First-principles data

* monoclinic As₂Be (space group P2₁/c): r2SCAN meta-GGA average on-site IFC (Be) 136 N/m, average on-site IFC (As) 190 N/m
* trigonal Hf₂N₃Y (space group P3̄m1): r2SCAN meta-GGA resistivity ρ at 300 K 15.0 μΩ·cm
* cubic AuBaGa (space group P2₁3): r2SCAN meta-GGA barium phonon band centre 73 cm-1, gold phonon band centre 80 cm-1, gallium phonon band centre 145 cm-1
* SrPt4Ge12 (space group Im-3): PBEsol + spin-orbit coupling maximum phonon energy 28 meV
* monoclinic Se₄SnY₂ (space group C2/m), p-type conduction: HSE06 + spin-orbit coupling peak thermoelectric power factor per relaxation time at 300 K 3.3 ×10¹⁰ W/(m K² s), peak thermoelectric power factor per relaxation time at 600 K 9.9 ×10¹⁰ W/(m K² s), peak thermoelectric power factor per relaxation time at 900 K 19 ×10¹⁰ W/(m K² s)
* monoclinic CrCuO₈P₂ (space group P2₁/m): r2SCAN+U lattice vibrational free energy at 50 K 91 meV atom⁻¹, lattice vibrational free energy at 100 K 90 meV atom⁻¹, lattice vibrational free energy at 200 K 84 meV atom⁻¹, lattice vibrational free energy at 298 K 72 meV atom⁻¹, lattice vibrational free energy at 600 K 4 meV atom⁻¹, lattice vibrational free energy at 1000 K -137 meV atom⁻¹
* cubic CoFeGaTi (space group F4̄3m): r2SCAN + spin-orbit coupling (remark: The undoped crystal's own electrons and holes change the coefficient by 10 μV/K or more up to 10¹⁹ per cm³ at 300 K, up to 10²⁰ at 600 K and up to 10²⁰ at 900 K, and the second set's often at heavier doping and lower temperature too. Those values hang on the gap, and on giving electrons and holes the same relaxation time. HSE06 gives these bands a gap of 1.01 eV) intrinsic carrier concentration n_i at T = 300 K 1.4e+19 cm^-3, intrinsic carrier concentration n_i at T = 600 K 8.4e+19 cm^-3, intrinsic carrier concentration n_i at T = 900 K 2.1e+20 cm^-3
* orthorhombic ordered Ga₀.₅Al₀.₅N (space group Pmc2₁), p-type conduction: PBEsol on HSE06 bands + spin-orbit coupling total density-of-states effective mass at 300 K 2.4 m₀, effective density of states N_eff at 300 K 9.5 ×10¹⁹ per cm³, modeled Seebeck coefficient at a carrier concentration of 1 × 10¹⁸ cm⁻³ and 300 K 590 μV/K, modeled maximum power factor at 300 K 25 μW/(cm K²), ε_∞ 4.60, static dielectric constant ε_0 8.8
* LaRhP (space group I41md): r2SCAN meta-GGA atomic volume 20.6 Å³ per atom
* Ca4MgSe5 (space group R-3m): r2SCAN+rVV10 energy above the ground-state hull 14 meV atom⁻¹, cohesive energy of the solid 4.57 eV atom⁻¹, D_calc 3.91 g/cc
* orthorhombic As₄Sc₅Se (space group Immm): r2SCAN meta-GGA temperature coefficient of resistance (TCR) at 300 K 0.39 % per K, specific electrical resistance at 77 K 1.8 μΩ·cm, 300 K resistivity of a 8 nm line along the most conductive of the three axes 34 μΩ·cm, current-weighted average electron MFP ⟨ℓ⟩ at 300 K 17 nm, Drude relaxation time at 300 K 25 fs, κ_e (Wiedemann–Franz, 300 K) 41 W/m-K
* triclinic PS₂ScSe₂ (space group P1̄), electron transport: HSE06 + spin-orbit coupling Seebeck coefficient (1e+18 cm⁻³ doping, 900 K) -657 μV/K, Seebeck coefficient (1e+19 cm⁻³ doping, 900 K) -459 μV/K, Seebeck coefficient (1e+20 cm⁻³ doping, 900 K) -262 μV/K, Seebeck coefficient (1e+21 cm⁻³ doping, 900 K) -84 μV/K
* HgCd3Te4 (space group P-4m2), electrons: HSE06 + spin-orbit coupling Seebeck coefficient (1e+18 cm⁻³ doping, 600 K) -261 μV/K, Seebeck coefficient (1e+19 cm⁻³ doping, 600 K) -105 μV/K
* monoclinic KNa₃O₅W (space group C2/m): r2SCAN meta-GGA cohesive energy with SOC 4.75 eV atom⁻¹
* cubic Cr₂MnO₄ (space group Fd3̄m), at 600 K: r2SCAN+U median mean free path (MFP) of heat-conducting phonons 64 nm, thermal-conductivity-weighted median phonon group velocity 3.8 km s⁻¹, median phonon lifetime (heat-carrying modes) 12 ps
* trigonal F₆MgPd (space group P3̄1c), p-type conduction: r2SCAN + spin-orbit coupling (remark: The holes are so heavy that they may hop rather than move in bands, which the calculation assumes) Seebeck coefficient (1e+18 cm⁻³ doping, 900 K) 853 μV/K, Seebeck coefficient (1e+19 cm⁻³ doping, 900 K) 655 μV/K, Seebeck coefficient (1e+20 cm⁻³ doping, 900 K) 456 μV/K, Seebeck coefficient (1e+21 cm⁻³ doping, 900 K) 256 μV/K
* trigonal H₂O₆P₂U (space group P3̄m1): r2SCAN+rVV10 net spin moment 0.00 μ_B/atom
* monoclinic F₃MoO (space group Cm): r2SCAN+U+rVV10 molybdenum phonon band centre 277 cm-1, oxygen phonon band centre 475 cm-1, fluorine phonon band centre 314 cm-1
* monoclinic Fe₂LiN₃Sr₂ (space group C2/c): HSE06 hybrid DFT ε_∞ 6.71, index of refraction 2.59, birefringence Δn 0.464, reflectance R (hν < E_g) 0.196, clamped-ion polarisability 19.1 Å³ per formula unit
* rhombohedral Te₂TlTm (space group R3̄m), at 300 K: r2SCAN+rVV10 phonon thermal conductivity along the a axis 1.4 W/m-K, κ_lat (b axis) 1.4 W/m-K, lattice thermal conductivity along [001] 1.2 W/m-K
* hexagonal BSi₂Ti₆ (space group P6̄2m): r2SCAN meta-GGA ω_p (E ∥ a) 1.9 eV, ω_p (E ∥ c) 4.5 eV
* monoclinic BiCuO₈P₂ (space group P2₁/m): r2SCAN meta-GGA (remark: has imaginary modes; without LO-TO splitting) highest optical phonon frequency at Γ 1087 cm-1
* triclinic B₂O₅Pb₂ (space group P1), electron transport: r2SCAN + spin-orbit coupling Seebeck coefficient (1e+18 cm⁻³ doping, 600 K) -639 μV/K, Seebeck coefficient (1e+19 cm⁻³ doping, 600 K) -441 μV/K, Seebeck coefficient (1e+20 cm⁻³ doping, 600 K) -248 μV/K, Seebeck coefficient (1e+21 cm⁻³ doping, 600 K) -80 μV/K
* monoclinic Ag₃P₇Sn (space group P2₁/m), at 300 K: r2SCAN meta-GGA lattice thermal conductivity along the a axis within a single 100 nm grain 1.6 W/m-K, κ_L ∥ b (within one 100 nm grain) 1.7 W/m-K, κ_L ∥ c (within one 100 nm grain) 1.6 W/m-K